Simulation summary

| Formula | Symmetry | System | Method | Result | measured |
|---|---|---|---|---|---|
| TiTaPd4 | No. 123 | - | r²SCAN | CIE L* 76; a* coordinate in CIELAB color space -1; CIE b* -3; chroma in the CIE L*a*b* colour space 3 | - |
| TaNbWMn | No. 216 | - | r²SCAN | reflectivity at 450 nm 61 %; reflectivity at 550 nm 58 %; reflectivity at 633 nm 54 %; reflectivity at 650 nm 54 % | - |
| Ca4FeO5 | No. 12 | - | r2SCAN+U | elastic modulus c11 244 GPa; elastic modulus c12 66.7 GPa; elastic modulus c13 77.2 GPa; elastic modulus c22 232 GPa; elastic modulus c23 61.8 GPa; elastic modulus c33 222 GPa | - |
| PTO | No. 12 | - | r2SCAN+rVV10 | E_f -2.48 eV/atom | PbTiO3 (tetragonal, P4mm): formation enthalpy -1145.2 kJ/mol (298 K) |
| Cs2USe3 | No. 63 | - | r2SCAN+rVV10 | E_f -1.52 eV/atom | - |
| CsHf2(AsO4)3 | No. 167 | - | r²SCAN | bandgap pressure coefficient αP 56.9 meV/GPa; calculated bandgap volume deformation potential αV -5.02 eV; calculated logarithmic volume derivative of the minimum direct bandgap -5.02 eV; modulus of hydrostatic compression 88.2 GPa | - |
| Y2RuGeSi | No. 12 | ruthenium-99 Mössbauer spectra | r²SCAN | Ru isomer shift relative to Ru metal -0.37 mm/s; Ru quadrupole coupling constant -0.45 mm/s; principal EFG component Vzz at the Ru site -5.77 ×10²¹ V/m²; asymmetry parameter of the electric field gradient at Ru 0.92 | - |
| SrAu2P | No. 119 | - | r²SCAN | cell volume per atom 23.0 A^3/atom | - |
| K2PbUO6 | No. 225 | - | r²SCAN | splitting of the top two valence bands 0.00 eV | - |
| CuV2(P2O7)2 | No. 14 | - | r2SCAN+U | O 2p electron count per atom (filled states) 5.0; O 2p-band center vs. VBM (occupied states) -4.80 eV | - |
| SrCoPH | No. 129 | - | r²SCAN | mean atoms-in-molecules (AIM) basin volume for Sr 18.0 Å3; mean atoms-in-molecules (AIM) basin volume for Co 12.2 Å3; mean atoms-in-molecules (AIM) basin volume for P 21.9 Å3; mean atoms-in-molecules (AIM) basin volume for H 11.4 Å3 | - |
| C30H22N8O2 | P-1 | - | r2SCAN+rVV10 | bulk-to-shear modulus ratio 2.13; P-wave velocity VP 3.87 km s⁻¹; speed of sound (transverse waves) 2.08 km s⁻¹; mean acoustic wave velocity 2.32 km s⁻¹; Debye characteristic temperature 326 K; minimum lattice thermal conductivity 1.0 W/mK | - |